Relaxed structures from a DFT study of CH2CH adsorbed on Rh(100)

They can include metastable forms and reference structures, such as a clean host or a free molecule. Learned potentials proposed many of the starting structures, and made any amorphous part.

A slab (C2H3Rh80), relaxed in rev-vdW-DF2 with the first 48 atoms held:
85
Lattice="10.7803 0 0 0 10.7803 0 0 0 22.5" pbc="T T F"
Rh 0 0 6
Rh 2.695 0 6
Rh 5.39 0 6
Rh 8.085 0 6
Rh 0 2.695 6
Rh 2.695 2.695 6
Rh 5.39 2.695 6
Rh 8.085 2.695 6
Rh 0 5.39 6
Rh 2.695 5.39 6
Rh 5.39 5.39 6
Rh 8.085 5.39 6
Rh 0 8.085 6
Rh 2.695 8.085 6
Rh 5.39 8.085 6
Rh 8.085 8.085 6
Rh 1.347 1.347 7.906
Rh 4.043 1.347 7.906
Rh 6.738 1.347 7.906
Rh 9.433 1.347 7.906
Rh 1.347 4.043 7.906
Rh 4.043 4.043 7.906
Rh 6.738 4.043 7.906
Rh 9.433 4.043 7.906
Rh 1.347 6.738 7.906
Rh 4.043 6.738 7.906
Rh 6.738 6.738 7.906
Rh 9.433 6.738 7.906
Rh 1.347 9.433 7.906
Rh 4.043 9.433 7.906
Rh 6.738 9.433 7.906
Rh 9.433 9.433 7.906
Rh 0 0 9.811
Rh 2.695 0 9.811
Rh 5.39 0 9.811
Rh 8.085 0 9.811
Rh 0 2.695 9.811
Rh 2.695 2.695 9.811
Rh 5.39 2.695 9.811
Rh 8.085 2.695 9.811
Rh 0 5.39 9.811
Rh 2.695 5.39 9.811
Rh 5.39 5.39 9.811
Rh 8.085 5.39 9.811
Rh 0 8.085 9.811
Rh 2.695 8.085 9.811
Rh 5.39 8.085 9.811
Rh 8.085 8.085 9.811
Rh 4.043 1.346 11.731
Rh 6.737 1.346 11.744
Rh 9.433 1.341 11.737
Rh 1.347 1.355 11.735
Rh 4.043 4.044 11.73
Rh 6.737 4.039 11.737
Rh 9.443 4.03 11.739
Rh 1.355 4.051 11.734
Rh 1.346 6.744 11.731
Rh 4.042 6.738 11.729
Rh 6.737 6.737 11.727
Rh 9.431 6.736 11.727
Rh 1.344 9.437 11.736
Rh 4.047 9.428 11.723
Rh 6.736 9.438 11.738
Rh 9.424 9.428 11.722
Rh 10.776 5.416 13.548
Rh 10.773 8.09 13.55
Rh 2.686 0.007 13.626
Rh 2.681 2.697 13.623
Rh 5.374 2.698 13.555
Rh 8.072 2.694 13.553
Rh 10.735 2.743 13.626
Rh 2.701 5.399 13.552
Rh 5.386 5.391 13.555
Rh 8.085 5.392 13.555
Rh 2.7 8.081 13.55
Rh 5.386 8.086 13.554
Rh 8.088 8.086 13.553
Rh 5.38 10.775 13.555
Rh 8.1 10.772 13.557
Rh 0.021 0.011 13.652
C 1.36 0.594 15.071
C 1.451 2.043 15.212
H 0.397 2.589 15.372
H 1.431 10.727 15.962
H 1.982 2.434 16.101

A slab (C2H3Rh80), relaxed in rev-vdW-DF2 with the first 48 atoms held:
85
Lattice="10.7803 0 0 0 10.7803 0 0 0 22.5" pbc="T T F"
Rh 0 0 6
Rh 2.695 0 6
Rh 5.39 0 6
Rh 8.085 0 6
Rh 0 2.695 6
Rh 2.695 2.695 6
Rh 5.39 2.695 6
Rh 8.085 2.695 6
Rh 0 5.39 6
Rh 2.695 5.39 6
Rh 5.39 5.39 6
Rh 8.085 5.39 6
Rh 0 8.085 6
Rh 2.695 8.085 6
Rh 5.39 8.085 6
Rh 8.085 8.085 6
Rh 1.347 1.347 7.906
Rh 4.043 1.347 7.906
Rh 6.738 1.347 7.906
Rh 9.433 1.347 7.906
Rh 1.347 4.043 7.906
Rh 4.043 4.043 7.906
Rh 6.738 4.043 7.906
Rh 9.433 4.043 7.906
Rh 1.347 6.738 7.906
Rh 4.043 6.738 7.906
Rh 6.738 6.738 7.906
Rh 9.433 6.738 7.906
Rh 1.347 9.433 7.906
Rh 4.043 9.433 7.906
Rh 6.738 9.433 7.906
Rh 9.433 9.433 7.906
Rh 0 0 9.811
Rh 2.695 0 9.811
Rh 5.39 0 9.811
Rh 8.085 0 9.811
Rh 0 2.695 9.811
Rh 2.695 2.695 9.811
Rh 5.39 2.695 9.811
Rh 8.085 2.695 9.811
Rh 0 5.39 9.811
Rh 2.695 5.39 9.811
Rh 5.39 5.39 9.811
Rh 8.085 5.39 9.811
Rh 0 8.085 9.811
Rh 2.695 8.085 9.811
Rh 5.39 8.085 9.811
Rh 8.085 8.085 9.811
Rh 1.351 1.34 11.732
Rh 4.039 1.349 11.736
Rh 6.736 1.351 11.727
Rh 9.43 1.353 11.725
Rh 1.347 4.032 11.722
Rh 6.74 4.043 11.731
Rh 4.031 4.054 11.744
Rh 9.452 4.058 11.748
Rh 4.042 6.743 11.739
Rh 6.735 6.738 11.732
Rh 9.43 6.741 11.731
Rh 1.351 9.429 11.727
Rh 4.041 9.433 11.731
Rh 6.733 9.436 11.726
Rh 9.43 9.434 11.721
Rh 1.343 6.732 11.753
Rh 10.776 0.008 13.548
Rh 5.407 5.389 13.549
Rh 5.397 8.097 13.55
Rh 10.754 8.133 13.543
Rh 5.389 0.001 13.553
Rh 8.084 0.001 13.551
Rh 0 2.673 13.552
Rh 2.696 2.677 13.551
Rh 5.392 2.695 13.555
Rh 8.085 2.695 13.555
Rh 8.08 5.391 13.554
Rh 10.743 5.359 13.617
Rh 8.077 8.092 13.552
Rh 2.696 10.759 13.557
Rh 2.734 5.327 13.673
Rh 2.673 8.086 13.657
H 0.385 6.339 15.209
C 2.526 6.786 15.166
C 1.44 5.878 15.351
H 3.303 6.864 15.939
H 1.446 5.182 16.198
